Computed values

HSE06 on r²SCAN geometries predicts that a Zn atom (bonded to 5 O; 2.72 Å from the defect) at interstitial H (charge +1; as a hydroxyl; nearest metals Ga at 2.4 Å, Ga at 2.5 Å, Zn at 2.7 Å, Ga at 3.0 Å and Ga at 3.1 Å) in amorphous InGaZnO4 (remark: such values missed their lab check; a learned potential made the glass) has a quadrupole coupling C_Q of ⁶⁷Zn of 11.4 MHz.

DFT-r2SCAN predicts that a Zn atom (bonded to 5 O at 1.96 to 2.32 Å) in amorphous multicomponent oxide with In, Ga and Zn cations in a mole ratio of 3:1:2 (quenched, defect-free, sample ID 7) (remark: such values missed their lab check; a learned potential made the glass) has a quadrupole coupling C_Q of ⁶⁷Zn of -16.5 MHz and a field-gradient asymmetry η of 0.66.

HSE06 on r²SCAN geometries gives a Zn atom (bonded to 4 O; to 5 O without the defect; 2.12 Å from the defect) at interstitial H (charge -1; as a hydroxyl; nearest metals Zn at 2.1 Å, In at 2.4 Å, Zn at 2.5 Å, Zn at 2.6 Å and Zn at 2.9 Å) in amorphous multicomponent oxide with In, Ga and Zn cations in a mole ratio of 5:1:6 (remark: such values missed their lab check; a learned potential made the glass; the structure isn't a minimum in HSE06; it may ionize in a larger cell; metals trap two of the electrons, and in HSE06 such forms are almost never as stable as charge +1; includes a lasting rearrangement of the glass) a quadrupole coupling C_Q of ⁶⁷Zn of -28.0 MHz.

DFT-r2SCAN gives a Zn atom (bonded to 4 O; 3.02 Å from the defect) at an O vacancy (charge 0; the missing O was bonded to 1 In and 3 Zn; nearest metals Zn at 1.4 Å, Zn at 1.8 Å, Zn at 1.9 Å, In at 2.3 Å and Zn at 3.0 Å) in amorphous indium zinc oxide with an atomic In:Zn ratio of 1:1 (remark: such values missed their lab check; a learned potential made the glass) a quadrupole coupling C_Q of ⁶⁷Zn of 22.8 MHz and a field-gradient asymmetry η of 0.54.

DFT-r2SCAN predicts that a Zn atom (bonded to 4 O; 3.02 Å from the defect) at an O vacancy holding two H (charge 0; as two H on metals; the missing O was bonded to 2 In and 2 Zn; nearest metals In at 2.2 Å, In at 2.2 Å, Zn at 2.6 Å, Zn at 3.1 Å and In at 3.7 Å) in amorphous In-Ga-Zn oxide (In:Ga:Zn = 2:1:2) (remark: such values missed their lab check; a learned potential made the glass) has a quadrupole coupling C_Q of ⁶⁷Zn of -22.3 MHz and a field-gradient asymmetry η of 0.17.

LAK on r²SCAN geometries gives a Zn atom (bonded to 4 O; 2.95 Å from the defect) at interstitial H (charge -1; as H on metal; nearest metals In at 1.9 Å, In at 2.0 Å, In at 2.2 Å, Zn at 2.9 Å and Ga at 3.2 Å) in amorphous multicomponent oxide with In, Ga and Zn cations in a mole ratio of 2:2:1 (remark: such values missed their lab check; a learned potential made the glass; usually not the lowest form at this charge) a quadrupole coupling C_Q of ⁶⁷Zn of -14.6 MHz.

HSE06 on r²SCAN geometries predicts that a Zn atom (bonded to 4 O; 3.12 Å from the defect) at an O vacancy holding one H (charge -1; as H on metal; the missing O was bonded to 1 In and 3 Zn; nearest metals Zn at 2.0 Å, Zn at 2.1 Å, Zn at 2.4 Å, In at 2.5 Å and Zn at 3.1 Å) in amorphous In-Zn oxide (In:Zn = 1:3) (remark: such values missed their lab check; a learned potential made the glass; it may ionize in a larger cell; metals trap two of the electrons, and in HSE06 such forms are almost never as stable as charge +1; includes a lasting rearrangement of the glass; the sign means little, as η is near 1) has a quadrupole coupling C_Q of ⁶⁷Zn of -17.4 MHz.

LAK on r²SCAN geometries predicts that a Zn atom (bonded to 4 O; 2.68 Å from the defect) at an O vacancy holding two H (charge 0; as two H on metals; the missing O was bonded to 2 Ga and 1 Zn; nearest metals Zn at 1.9 Å, Ga at 1.9 Å, Ga at 2.1 Å, Ga at 3.0 Å and Ga at 3.1 Å) in amorphous multicomponent oxide with In, Ga and Zn cations in a mole ratio of 1:1:4 (remark: such values missed their lab check; a learned potential made the glass; includes a lasting rearrangement of the glass) has a quadrupole coupling C_Q of ⁶⁷Zn of 37.0 MHz.

HSE06 on r²SCAN geometries predicts that a Zn atom (bonded to 3 O at 1.83 to 2.06 Å) in amorphous gallium zinc oxide with an atomic Ga:Zn ratio of 1:5 (quenched, defect-free, sample ID 1) (remark: such values missed their lab check; a learned potential made the glass; the sign means little, as η is near 1) has a quadrupole coupling C_Q of ⁶⁷Zn of 46.2 MHz.

r²SCAN with semicore states predicts that a Zn atom (bonded to 4 O at 1.93 to 2.09 Å) in amorphous multicomponent oxide with In, Ga and Zn cations in a mole ratio of 1:3:6 (quenched, defect-free, sample ID 2) (remark: such values missed their lab check; a learned potential made the glass) has a quadrupole coupling C_Q of ⁶⁷Zn of 24.7 MHz.

HSE06 on r²SCAN geometries gives a Zn atom (neighbours O at 1.98, 1.98 and 2.02 Å; H at 1.61 Å; nearest metal Zn at 2.94 Å; 1.61 Å from the defect) at an O vacancy holding one H (charge -1; as H on metal; the missing O was bonded to 1 In, 1 Ga and 2 Zn; nearest metals Zn at 2.1 Å, In at 2.3 Å, Zn at 2.3 Å, Ga at 2.5 Å and Ga at 3.4 Å) in amorphous In-Ga-Zn oxide (In:Ga:Zn = 1:1:2) (remark: such values missed their lab check; a learned potential made the glass; metals trap two of the electrons, and in HSE06 such forms are almost never as stable as charge +1; includes a lasting rearrangement of the glass) a quadrupole coupling C_Q of ⁶⁷Zn of -18.1 MHz and a field-gradient asymmetry η of 0.22.

HSE06 on r²SCAN geometries predicts that a Zn atom (bonded to 4 O; 3.41 Å from the defect) at an O vacancy holding two H (charge 0; as two H on metals; the missing O was bonded to 2 In and 2 Zn; nearest metals Zn at 1.9 Å, In at 2.1 Å, In at 2.2 Å, Zn at 3.0 Å and Zn at 3.3 Å) in amorphous In-Zn oxide (In:Zn = 1:2) (remark: such values missed their lab check; a learned potential made the glass) has a quadrupole coupling C_Q of ⁶⁷Zn of 27.5 MHz.